When Cl_S in a sheet of SrS2O6 (12.5% Cl substitution) is calculated with DFT (r2SCAN), the E_vac − E_VBM is 6.33 eV.

We ran DFT (r2SCAN) on the (11-20) CoPt2O6 surface (P-31m) (film 10.2 angstroms in thickness) and found that its surface energy per unit area is 1.60 J m⁻².